Compound & Space group & Functional & Volume [Å³ per atom] \\
\hline
Al$_6$Fe$_4$Mg$_3$Pd$_6$Zn & No. 123 & DFT-r2SCAN & 14.0 \\
O$_5$Y$_4$ & No. 3 & r²SCAN+rVV10 & 16.6 \\